DFT results

* ZrOs3B2 in P6/mmm: HSE06 density of states within about 0.4 eV of the Fermi energy 0.543 states/eV per atom